According to DFT (r2SCAN), Mn3Co [#225] has a cell volume per atom of 13.4 Å³/atom.
At the r²SCAN+rVV10 level, neutral W_Se (site 1 of 3) in ordered W0.25Mo0.75Se1.5Te0.5 [#44] (24-atom supercell, referenced to the pure elements) shows an E_form of 6.07 eV.
At the PBEsol+D3(BJ) level, a (100)-oriented surface of SrO2 (strontium peroxide) [#71] (10.5 Å thin film) shows a calculated VBM–CBM gap of 1.67 eV.
According to DFT (r2SCAN), a (010)-oriented surface of Zr4Co [#72] (6.3 Å thin film) has a mean nearest-neighbor separation of 2.641 Å, a slab thickness between the outermost nuclei of 4.252 Å and a separation of the closest pair of atoms of 2.604 Å.
According to rev-vdW-DF2, PtSSe [Pm] has a calculated VBM–CBM gap of 0.22 eV.
According to rVV10, a two-dimensional crystal of PuBr3 (plutonium tribromide) [#63] (1L nanosheet) has a cleavage energy of 0.31 J/m^2.
At the hybrid DFT (HSE06) level, Ge_Ga in Y2IrGa3 [#194] (1-in-18 replacement) (remark: doubtful: it includes the strain energy of another functional's geometry) shows a substitution energy E_sub of 0.52 eV.
According to DFT-PBEsol, a (10-10) thin film of Ti6CuTe2 (roughly 12 angstroms thick, using the ordered phase's crystallographic axes, outermost titanium atoms replaced by vanadium) has a mean nearest-neighbor separation of 2.601 Å, an out-of-plane distance between the outermost atoms of 10.45 Å and a nearest-neighbour distance from a substitution site to the rest of the slab of 2.533 Å.
At the hybrid DFT (HSE06) level, neutral Ag_Te (next to 4 Ni) in AgNi5Te8 [#119] (28-atom supercell, referenced to the pure elements) (remark: doubtful: it includes the strain energy of another functional's geometry) shows an E_form of 1.12 eV.
According to r²SCAN+D3(BJ), Zr3NbTe8 [#166] has a DOS within ~0.4 eV of EF of 0.418 states/eV per atom.
According to r²SCAN+D3(BJ), LaHBr2 [#194] has an E_form of -2.00 eV atom⁻¹.
According to DFT (r2SCAN), a (010)-oriented surface of IrRh2In3 [#65] (6.6 Å thin film) has a surface energy of 1.38 J/m^2.
According to hybrid DFT (HSE06), Te_S (4-fold site) in MgS2O7 (magnesium pyrosulfate) [#2] (1-in-8 replacement) has a calculated max. energy gap near EF of 5.187 eV and a calculated E_LUMO − E_HOMO of 5.187 eV.
At the DFT-PBEsol level, neutral Vac_Al (site 5 of 5) in Ga2Al5P4As3 [#1] (28-atom host supercell) (remark: doubtful: the moment doesn't fit the electron count, so bands are partly filled on this k-mesh) shows a net spin magnetic moment per cell of 0.667 Bohr magnetons and a highest spin magnetic moment among all atomic sites of 0.120 Bohr magnetons.
According to DFT-PBEsol, YFe4Ge2 [#136] has a net magnetic moment μ of 0.51 μB per atom.
According to r²SCAN+rVV10, neutral Vac_Se (site 1 of 2) in MnGa2S2Se2 [#1] (35-atom host supercell) has a net spin magnetic moment per cell of 25 Bohr magnetons and a highest spin magnetic moment among all atomic sites of 4.442 Bohr magnetons.